Calculated properties

Within WC, TiPt3 (Pmmn) (on the lattice of TiAu3) is found to have a theoretical energy gap of 0.00 eV.
WCo3CuAl3 (P4mm) was studied in DFT-PBEsol, where its theoretical energy gap equals 0.00 eV.